Simulation summary

Task: estimate the r2SCAN+rVV10 result for a surface Ta atom (bonded to 10 Ta, and to B of the adsorbate; level with the adsorbate-free surface's top heavy atom) beside the adsorbed product of the step BH3 → BH2* + H* on bare Ta(110) surface (θ = 0.81 nm⁻²) (remark: the product may have lower forms).
Answer: shortest Ta–Ta bond 2.78 angstrom, length of the longest tantalum–tantalum bond 3.33 angstrom and d(Ta–B_ads) 2.76 angstrom